crystal; case; method; remark; result
ferroelectric lithium metaniobate; nitrogen dopant on an oxygen site (N_O); DFT-r2SCAN; -; "number of singly occupied orbitals in the +5 charge state 0.0; number of singly occupied orbitals in the +4 charge state 1; number of singly occupied orbitals in the -1 charge state 0.0; N local moment for q = +4 (PAW sphere) 0.43 Bohr magnetons"
180° domain wall on the (314̄0) plane in wurtzite GaP; an IDB* with a kink every 3½ cells, whose step moves those kinks, at -3% biaxial strain across the polar axis; LDA on r²SCAN+rVV10 geometries; not checked against measurements; "areal energy density of the domain wall 347.2 mJ/m²; areal energy barrier for rigid domain-wall motion by one step 170.5 mJ/m²"
the gas-phase ion-pair formation e⁻ + HfF4(NH3) → HfF3(NH3)⁺ + F⁻ + e⁻; -; CCSD(T)//ωB97X-D3(BJ); not checked against measurements; minimum energy thermochemically required for the reaction at 0 K 9.59 eV
bare Cu(111) surface; reaction AlHMe2 → AlHMe* + Me* (AlHMe2 = hydridodimethylaluminium), 0.88 nm² cell; rev-vdW-DF2//r²SCAN+rVV10; not checked against measurements; energy of the adsorbed products relative to the separated reactants -1.02 eV
hydrogenated a-Si containing 10 atomic percent hydrogen (represented by H₁₂Si₁₀₈); reaction Si-Si + H2 → Si-H + H-Si of one molecule with one Si-Si bond, at one 2.36 Å bond picked as typical, with the attacked Si bonded to 4 Si, and the leaving Si to 4 Si at angles of 88°, 102° and 111° to the bond; rev-vdW-DF2 on r²SCAN+rVV10 geometries; "the same calculation in r2SCAN+rVV10 missed its lab check on reaction energies; a learned potential made the glass; other bonds change too; some cells of the glass have a lower form"; ΔE_rxn (vs. free molecule + empty glass, negative = favourable) 0.90 eV
tetragonal (P42/nmc) ZrO2 with Ni on 9.38% of the cation sites and compensating vacancies on 4.69% of the O sites; stress-free, one quasi-random Zr29Ni3O61 cell; DFT (LDA); "not checked against measurements; the gap is narrow, which makes responses unsure"; average high-frequency dielectric constant ε∞ 5.73
gas-phase reaction BMe2(NEtMe) → BMe(NEtMe) + Me; -; a collision-limit estimate on PBE0-D3(BJ); not checked against measurements; "upper-bound log10 k(p→∞) at 200 °C, with k in s⁻¹ -26.6; upper-bound log10 k(p→∞) at 300 °C, with k in s⁻¹ -18.7; upper-bound log10 k(p→∞) at 400 °C, with k in s⁻¹ -13.1"
pair of neutral Li and Zn atoms in vacuum; lowest electronic state found, the interaction energy over the bare nuclei's repulsion; scalar-relativistic r²SCAN; not checked against measurements; "screening function at an interatomic distance of 0.3 Å 0.174; screening function at an interatomic distance of 0.35 Å 0.138; screening function at an interatomic distance of 0.4 Å 0.113; screening function at an interatomic distance of 0.45 Å 0.0940; screening function at an interatomic distance of 0.5 Å 0.0789; screening function at an interatomic distance of 0.6 Å 0.0557"